Task: estimate the PBEsol result for Al2CuAgSe4 in I-42m.
Answer: Debye temperature from elastic wave velocities 250.2 K